{"compound": "wurtzite ZnO", "space_group": "P63mc, No. 186", "system": "under uniaxial strain of +1% in the [11-20] direction", "method": "PBE", "elastic strain energy [meV atom⁻¹]": 0.432, "uniaxial stress σ (positive in tension) [GPa]": 1.173}
{"compound": "cubic GaAl3N4", "space_group": "P-43m, No. 215", "system": "(001)-plane biaxial strain: +1%", "method": "PBE", "remark": "without LO-TO splitting", "highest optical phonon frequency at Γ [cm⁻¹]": 687}
{"compound": "orthorhombic Sn2SSe", "space_group": "Pmm2, No. 25", "method": "PET-OMat-S (machine-learned potential)", "formation energy per atom [eV per atom]": -0.42}
{"compound": "monoclinic FeNi5O6", "space_group": "C2/m, No. 12", "method": "PBE", "remark": "not the ground state", "mean atomic volume [Å³ per atom]": 9.6}
{"compound": "rhombohedral ZnSiN2", "space_group": "R3m, No. 160", "system": "at 9 GPa", "method": "GW (G0W0 from PBE)", "calculated E_g (direct) [eV]": 2.242}
{"compound": "orthorhombic SrCaTi2O6", "space_group": "Cmcm, No. 63", "system": "+2% biaxial strain in (001), no Poisson relaxation", "method": "PBEsol", "remark": "doubtful", "reciprocal of the direction-averaged inverse hole effective mass [m_0]": 1.677}
{"compound": "orthorhombic Ir6Li6Zn2SnGe", "space_group": "Fmm2, No. 42", "method": "LDA (VWN)", "density of electronic states g(E) within roughly 0.4 eV on either side of the Fermi level [states/eV per atom]": 0.422}
{"compound": "orthorhombic Ca2SnTiO6", "space_group": "Amm2, No. 38", "method": "SevenNet-l3i5 (machine-learned potential)", "mean atomic volume [Å³ per atom]": 13.0}
{"compound": "trigonal VSnPtSe6", "space_group": "P3m1, No. 156", "system": "+2% biaxial strain in (0001), no Poisson relaxation", "method": "rev-vdW-DF2", "density of electronic states g(E) within roughly 0.2 eV on either side of the Fermi level [states/eV per atom]": 0.420, "spin polarization near E_F [%]": 72.97, "highest spin moment of any atom [μ_B]": 1.503, "elastic strain energy [meV atom⁻¹]": 8.149, "average of the two in-plane principal stresses (tension taken as positive) [GPa]": 2.822}
{"compound": "Pt2GaBi", "space_group": "Pmmn", "system": "-3% biaxial strain in the (001) plane", "method": "PBEsol", "mean atomic volume [Å³ per atom]": 19.3}
{"compound": "orthorhombic WHfO4", "space_group": "Cmmm, No. 65", "system": "at the lattice parameters of WTiO4", "method": "PBEsol", "average nearest-neighbour interatomic distance [Å]": 1.957, "average Hf-site bond length (6 nearest neighbors) [Å]": 2.002}
{"compound": "tetragonal YPd2Si2", "space_group": "I4/mmm, No. 139", "method": "PBEsol", "elastic modulus C33 [GPa]": 235.4, "elastic modulus C44 [GPa]": 72.28, "Poisson's ratio (Voigt–Reuss–Hill average)": 0.321, "v_L (polycrystal) [km/s]": 5.583, "transverse wave speed c_T in a polycrystalline solid [km/s]": 2.865, "elastic Debye temperature θ_D [K]": 374.3}